First-principles data

Compound; Case; Method; Remark; Reaction barrier referenced to the separately adsorbed reactants [eV]
the reaction Ru(acac)3* + O* → Ru(acac)2* + CH3C(O)2CHC(CH3)O* on Ru(0001); acac: acetylacetonate; rev-vdW-DF2; "this method missed its lab check; an adsorbed state has a lower form, perhaps behind a barrier; the saddle is only one stage's, and another may be higher; a lower minimum lies just before the saddle; DFT didn't follow the whole path"; 1.00
the reaction CH2C(C)O* + O* → CHC(C)O* + OH* on Mo(110); -; r2SCAN+rVV10//rev-vdW-DF2; the same calculation in rev-vdW-DF2 missed its lab check; 1.78